{"compound": "MoGeO4", "space_group": "Pmmm", "method": "hybrid DFT (HSE06)", "magnetic moment per atom [Bohr magnetons per atom]": 0.11}
{"compound": "Fe₂CoNiB₄", "space_group": "Amm2, orthorhombic", "method": "DFT (r2SCAN)", "magnetic moment per atom [Bohr magnetons per atom]": 0.23}
{"compound": "Sr2NiTeO6", "space_group": "I4/m", "method": "hybrid DFT (HSE06)", "remark": "not the ground state", "magnetic moment per atom [Bohr magnetons per atom]": 0.20}
{"compound": "In2VF6", "space_group": "C2/m", "method": "DFT (PBEsol)", "magnetic moment per atom [Bohr magnetons per atom]": 0.11}
{"compound": "ordered Fe₂Ga₀.₅Al₂.₅", "space_group": "P4/mmm, tetragonal", "system": "spins ferromagnetic", "method": "DFT (PBEsol)", "magnetic moment per atom [Bohr magnetons per atom]": 0.15}
{"compound": "CsV₂S₂O", "space_group": "P4/mmm, tetragonal", "method": "hybrid DFT (HSE06)", "magnetic moment per atom [Bohr magnetons per atom]": 0.00}
{"compound": "Ni₇Mg", "space_group": "Fm-3m, cubic", "system": "+1% biaxial strain in the (001) plane", "method": "MS-B86bl", "remark": "doubtful", "magnetic moment per atom [Bohr magnetons per atom]": 0.50}
{"compound": "Fe₂Ru₉Cu", "space_group": "P4/mmm, tetragonal", "system": "-1.5% biaxial strain in the (001) plane", "method": "DFT (PBEsol)", "magnetic moment per atom [Bohr magnetons per atom]": 0.00}
{"compound": "Li2GdZn9", "space_group": "C2/m", "method": "PBE+U", "magnetic moment per atom [Bohr magnetons per atom]": 0.00}
{"compound": "NbCoNiAl", "space_group": "F-43m, cubic", "method": "PBEsol+SOC", "magnetic moment per atom [Bohr magnetons per atom]": 0.18}
{"compound": "Fe₆GaSi", "space_group": "P-6m2, hexagonal", "method": "DFT (PBEsol)", "magnetic moment per atom [Bohr magnetons per atom]": 1.52}
{"compound": "FeNi₂Ga", "space_group": "P4/mmm, tetragonal", "system": "at 7.5 GPa", "method": "DFT (r2SCAN)", "magnetic moment per atom [Bohr magnetons per atom]": 0.96, "expt.": "FeNi2Ga (orthorhombic martensite) at ambient pressure: saturation moment per atom = 0.792 μB (5 K)"}
{"compound": "Mg₆MnAs₂", "space_group": "P-62m, hexagonal", "system": "-1.5% uniaxial strain along [0001]", "method": "DFT-LDA", "magnetic moment per atom [Bohr magnetons per atom]": 0.38}
{"compound": "Mg₇FeO₈", "space_group": "P4/mmm, tetragonal", "method": "DFT (PBEsol)", "magnetic moment per atom [Bohr magnetons per atom]": 0.25}
{"compound": "Pb3HfMn2O9", "space_group": "P-3m1", "method": "TASK", "magnetic moment per atom [Bohr magnetons per atom]": 0.00}
{"compound": "NbMoTi₂O₈", "space_group": "C222, orthorhombic", "system": "-4.5% biaxial strain in the (001) plane", "method": "DFT (r2SCAN)", "magnetic moment per atom [Bohr magnetons per atom]": 0.24}
{"compound": "NbMoRuIr", "space_group": "F-43m", "method": "DFT (PBEsol)", "magnetic moment per atom [Bohr magnetons per atom]": 0.07}
{"compound": "Mn₂Sb₃", "space_group": "R-3c, rhombohedral", "method": "hybrid DFT (HSE06)", "magnetic moment per atom [Bohr magnetons per atom]": 1.22}
{"compound": "VCd₃", "space_group": "Pm-3m, cubic", "method": "DFT-LDA", "remark": "not the ground state; doubtful: the cells may be in different spin or electronic states, so their differences needn't come from the stated change", "magnetic moment per atom [Bohr magnetons per atom]": 0.35}
{"compound": "oxygen", "space_group": "P4₂/mnm, tetragonal", "method": "PBEsol+D3", "magnetic moment per atom [Bohr magnetons per atom]": 1.00}
{"compound": "UFe₂P₂", "space_group": "P4/nmm, tetragonal", "system": "+1.5% biaxial strain in the (001) plane", "method": "MS1", "magnetic moment per atom [Bohr magnetons per atom]": 0.04}
{"compound": "Sc₂FeCo₃", "space_group": "R-3m, rhombohedral", "system": "+1.6% biaxial strain in the (0001) plane", "method": "DFT (r2SCAN)", "magnetic moment per atom [Bohr magnetons per atom]": 0.85}
{"compound": "Ni₁₁SbAs₂", "space_group": "Amm2, orthorhombic", "method": "DFT (PBE)", "magnetic moment per atom [Bohr magnetons per atom]": 0.00}
{"compound": "TiAlO₃", "space_group": "Pnma, orthorhombic", "method": "WC", "magnetic moment per atom [Bohr magnetons per atom]": 0.20}
{"compound": "Zn₂CrS₄", "space_group": "I-42m, tetragonal", "method": "hybrid DFT (HSE06)", "magnetic moment per atom [Bohr magnetons per atom]": 0.29}
{"compound": "NiCO3", "space_group": "R-3c", "system": "+2% uniaxial strain along [1-100]", "method": "DFT (r2SCAN)", "remark": "not the ground state", "magnetic moment per atom [Bohr magnetons per atom]": 0.40}
{"compound": "ScIrCoSi", "space_group": "F-43m, cubic", "method": "v2-sregTM", "magnetic moment per atom [Bohr magnetons per atom]": 0.25}
{"compound": "VScO₃", "space_group": "P6₃/mmc, hexagonal", "method": "r2SCAN+rVV10", "magnetic moment per atom [Bohr magnetons per atom]": 0.40}
{"compound": "Co3Au3Sn2", "space_group": "Pm", "system": "+1% uniaxial strain along [010]", "method": "DFT (r2SCAN)", "magnetic moment per atom [Bohr magnetons per atom]": 0.00}
{"compound": "ZrVS2Se2", "space_group": "P-3m1", "system": "+2% biaxial strain in the (0001) plane", "method": "r2SCAN+rVV10", "magnetic moment per atom [Bohr magnetons per atom]": 0.17}
{"compound": "Fe₃PtPdNi₇", "space_group": "Fmmm, orthorhombic", "system": "Fmmm order with 100% unlike pairs", "method": "DFT (r2SCAN)", "magnetic moment per atom [Bohr magnetons per atom]": 1.30}
{"compound": "CoCuSn", "space_group": "I4mm, tetragonal", "system": "at 8 GPa", "method": "DFT (PBEsol)", "magnetic moment per atom [Bohr magnetons per atom]": 0.22}